Q: What does HSE06 give for the complex formed by the Ga vacancy and a B atom occupying a Ga lattice site (V_Ga–B_Ga) in zinc-blende gallium(III) arsenide (charge 0, spin 3/2, about Cs symmetry, nucleus: As with 4 Ga at 2.45 to 2.47 Å, 8.35 Å from the atom with the most spin) (remark: the ground state is unsure; rough, as it's sensitive to the k-mesh)?
A: The quadrupole coupling eQVzz/h of ⁷⁵As is 16.9 MHz and the field-gradient asymmetry η is 0.12.

Task: estimate the PBEsol on HSE06 geometries result for an As atom occupying an In lattice site (As_In) in zinc-blende indium(III) phosphide (charge +1, spin 1/2, about Td symmetry, nucleus: As with 4 P at 2.45 to 2.47 Å, part of the defect, 2.45 Å from the atom with the most spin).
Answer: quadrupole coupling eQVzz/h of ⁷⁵As 0.00 MHz and net spin on the atom (in its Voronoi cell) 0.084 electrons

Q: What does r2SCAN on HSE06 geometries give for the complex formed by the O vacancy and an As atom occupying a Ge lattice site (V_O–As_Ge) in rutile germania (charge 0, spin 1/2, about Cs symmetry, nucleus: As with 5 O at 1.90 to 2.00 Å, part of the defect, 2.79 Å from the atom with the most spin) (remark: this charge is never the stable one)?
A: The quadrupole coupling eQVzz/h of ⁷⁵As is -107 MHz and the net spin on the atom (in its Voronoi cell) is 0.082 electrons.